First-principles data

DD-PBE0 run on N_O in a-InGaZnO₄ (remark: a learned potential made the glass; not checked against measurements, and a related check on crystals missed; a single hole may be bound too weakly) finished: standard deviation of the ε(+1/0) transition level across defect sites = 0.39 eV, standard deviation of the ε(0/-1) transition level across defect sites = 0.32 eV, σ[ε(+1/0) − EV] over sites = 0.41 eV, σ[ε(0/-1) − EV] over sites = 0.33 eV